Simulation summary

zincblende gallium arsenide, C on the As site neighboring a vacancy on the As sublattice (C_{As}–V_{As}), charge -1, spin 1/2, about C1 symmetry, nucleus: As with 4 Ga at 2.44 to 2.49 Å, 2.49 Å from the atom with the most spin; PBEsol on HSE06 geometries (remark: this charge is never the stable one; the isotropic part lacks core polarization; in a test radical the isotropic part was over 25% off the all-electron value); isotropic ⁷⁵As hyperfine coupling a: 106 MHz; axial ⁷⁵As hyperfine coupling b (A∥ = a + 2b): 14.3 MHz
bond-breaking step Ir(CH2CHCH2)3* → Ir(CH2CHCH2)2(CH2CCH2)* + hydrogen adatom on iridium (111) with a preadsorbed CH3C density of 5.0 nm⁻², supercell area of 1.61 nm²; r²SCAN+rVV10//rev-vdW-DF2 (remark: this method puts whole depositions too far uphill); reaction energy (each species adsorbed separately): -2.32 eV